Calculated properties

Task: estimate the r2SCAN result for a neutral vacant O site (Va_O) in monoclinic LiMn3O6 (space group Cm, No. 8).
Answer: M_tot(with vacancy) − M_tot(pristine) 0.00 Bohr magnetons